Calculated properties

When neutral interstitial Si in Sr3Pd3Si [P-1] (28-atom supercell, referenced to the pure elements) is calculated with r²SCAN, the defect formation enthalpy ΔHf is 0.61 eV. When Ge8SiC [Imm2] is calculated with HISS, the density of states within about 0.4 eV of the Fermi energy is 0.012 states/eV per atom. When the (1 1 0) MgY2S3 surface [I4/mmm] (10.7 Å thick layer) is calculated with HSE03, the theoretical VBM–CBM gap is 0.00 eV. When a Ga dopant on an Au site (next to 8 Au and 6 Mg) in Mg2Au4Sn [C2/m] (1 in every 24 substituted) is calculated with PET-OMAD-S (machine-learned potential), the ΔE_sub is -0.22 eV.